{"formula": "CaAgSeF", "sg": "P4/nmm", "case": "mobile holes (h⁺)", "xc": "HSE06 with spin–orbit coupling", "Seebeck coefficient S at T = 900 K and doping concentration 1e+18 cm⁻³ [μV K⁻¹]": 745, "Seebeck coefficient S at T = 900 K and doping concentration 1e+19 cm⁻³ [μV K⁻¹]": 547, "Seebeck coefficient S at T = 900 K and doping concentration 1e+20 cm⁻³ [μV K⁻¹]": 351, "Seebeck coefficient S at T = 900 K and doping concentration 1e+21 cm⁻³ [μV K⁻¹]": 166}
{"formula": "Sr6YSc(BO3)6", "sg": "R-3", "case": "electrons as charge carriers", "xc": "HSE06 with spin–orbit coupling", "Seebeck coefficient S at T = 900 K and doping concentration 1e+18 cm⁻³ [μV K⁻¹]": -746, "Seebeck coefficient S at T = 900 K and doping concentration 1e+19 cm⁻³ [μV K⁻¹]": -548, "Seebeck coefficient S at T = 900 K and doping concentration 1e+20 cm⁻³ [μV K⁻¹]": -352, "Seebeck coefficient S at T = 900 K and doping concentration 1e+21 cm⁻³ [μV K⁻¹]": -166}
{"formula": "Ca3Ga3SbSi2O14", "sg": "P321", "case": "electrons as charge carriers", "xc": "r²SCAN with spin–orbit coupling", "Seebeck coefficient S at T = 900 K and doping concentration 1e+18 cm⁻³ [μV K⁻¹]": -538, "Seebeck coefficient S at T = 900 K and doping concentration 1e+19 cm⁻³ [μV K⁻¹]": -342, "Seebeck coefficient S at T = 900 K and doping concentration 1e+20 cm⁻³ [μV K⁻¹]": -159}
{"formula": "anti-K2NiF4-type Ca4As2O", "case": "electrons as charge carriers", "xc": "HSE06 with spin–orbit coupling", "Seebeck coefficient S at T = 900 K and doping concentration 1e+18 cm⁻³ [μV K⁻¹]": -510, "Seebeck coefficient S at T = 900 K and doping concentration 1e+19 cm⁻³ [μV K⁻¹]": -315, "Seebeck coefficient S at T = 900 K and doping concentration 1e+20 cm⁻³ [μV K⁻¹]": -142}
{"formula": "Na6(SO4)2ClF", "sg": "Fm-3m", "case": "electrons as charge carriers", "xc": "HSE06 with spin–orbit coupling", "Seebeck coefficient S at T = 900 K and doping concentration 1e+18 cm⁻³ [μV K⁻¹]": -560, "Seebeck coefficient S at T = 900 K and doping concentration 1e+19 cm⁻³ [μV K⁻¹]": -362, "Seebeck coefficient S at T = 900 K and doping concentration 1e+20 cm⁻³ [μV K⁻¹]": -176}
{"formula": "Ba3SnTeS4", "sg": "Cmcm", "case": "mobile holes (h⁺)", "xc": "r²SCAN with spin–orbit coupling", "Seebeck coefficient S at T = 900 K and doping concentration 1e+18 cm⁻³ [μV K⁻¹]": 750, "Seebeck coefficient S at T = 900 K and doping concentration 1e+19 cm⁻³ [μV K⁻¹]": 552, "Seebeck coefficient S at T = 900 K and doping concentration 1e+20 cm⁻³ [μV K⁻¹]": 353, "Seebeck coefficient S at T = 900 K and doping concentration 1e+21 cm⁻³ [μV K⁻¹]": 155}
{"formula": "shannonite (dilead oxycarbonate)", "case": "electrons as charge carriers", "xc": "r²SCAN with spin–orbit coupling", "Seebeck coefficient S at T = 900 K and doping concentration 1e+18 cm⁻³ [μV K⁻¹]": -740, "Seebeck coefficient S at T = 900 K and doping concentration 1e+19 cm⁻³ [μV K⁻¹]": -541, "Seebeck coefficient S at T = 900 K and doping concentration 1e+20 cm⁻³ [μV K⁻¹]": -344, "Seebeck coefficient S at T = 900 K and doping concentration 1e+21 cm⁻³ [μV K⁻¹]": -151}
{"formula": "MgCd7Te8", "sg": "F-43m", "case": "mobile holes (h⁺)", "xc": "r²SCAN with spin–orbit coupling", "Seebeck coefficient S at T = 900 K and doping concentration 1e+18 cm⁻³ [μV K⁻¹]": 629, "Seebeck coefficient S at T = 900 K and doping concentration 1e+19 cm⁻³ [μV K⁻¹]": 433, "Seebeck coefficient S at T = 900 K and doping concentration 1e+20 cm⁻³ [μV K⁻¹]": 241, "Seebeck coefficient S at T = 900 K and doping concentration 1e+21 cm⁻³ [μV K⁻¹]": 87}
{"formula": "La3MgAlS7", "sg": "P63", "case": "electrons as charge carriers", "xc": "HSE06 with spin–orbit coupling", "Seebeck coefficient S at T = 900 K and doping concentration 1e+18 cm⁻³ [μV K⁻¹]": -656, "Seebeck coefficient S at T = 900 K and doping concentration 1e+19 cm⁻³ [μV K⁻¹]": -458, "Seebeck coefficient S at T = 900 K and doping concentration 1e+20 cm⁻³ [μV K⁻¹]": -263, "Seebeck coefficient S at T = 900 K and doping concentration 1e+21 cm⁻³ [μV K⁻¹]": -95}
{"formula": "Y3AsO7", "sg": "Cmcm", "case": "holes", "xc": "r²SCAN with spin–orbit coupling", "Seebeck coefficient S at T = 900 K and doping concentration 1e+18 cm⁻³ [μV K⁻¹]": 725, "Seebeck coefficient S at T = 900 K and doping concentration 1e+19 cm⁻³ [μV K⁻¹]": 527, "Seebeck coefficient S at T = 900 K and doping concentration 1e+20 cm⁻³ [μV K⁻¹]": 331, "Seebeck coefficient S at T = 900 K and doping concentration 1e+21 cm⁻³ [μV K⁻¹]": 151}
{"formula": "dehydroxylated pyrophyllite (Al2Si4O11)", "sg": "P-1", "case": "holes", "xc": "HSE06 with spin–orbit coupling", "remark": "The holes are so heavy that they may hop rather than move in bands, which the calculation assumes", "Seebeck coefficient S at T = 900 K and doping concentration 1e+18 cm⁻³ [μV K⁻¹]": 759, "Seebeck coefficient S at T = 900 K and doping concentration 1e+19 cm⁻³ [μV K⁻¹]": 560, "Seebeck coefficient S at T = 900 K and doping concentration 1e+20 cm⁻³ [μV K⁻¹]": 361, "Seebeck coefficient S at T = 900 K and doping concentration 1e+21 cm⁻³ [μV K⁻¹]": 156}
{"formula": "FeTa2S6", "sg": "Cm", "case": "electrons as charge carriers", "xc": "r²SCAN with spin–orbit coupling", "remark": "The undoped crystal's own electrons and holes change the coefficient by 10 μV/K or more up to 10¹⁸ per cm³ at 900 K, and the second set's often at heavier doping and lower temperature too. Those values hang on the gap, and on giving electrons and holes the same relaxation time. r2SCAN usually makes a gap too narrow. HSE06 gives these bands a gap of 1.79 eV", "Seebeck coefficient S at T = 900 K and doping concentration 1e+18 cm⁻³ [μV K⁻¹]": -572, "Seebeck coefficient S at T = 900 K and doping concentration 1e+19 cm⁻³ [μV K⁻¹]": -660, "Seebeck coefficient S at T = 900 K and doping concentration 1e+20 cm⁻³ [μV K⁻¹]": -466, "Seebeck coefficient S at T = 900 K and doping concentration 1e+21 cm⁻³ [μV K⁻¹]": -270}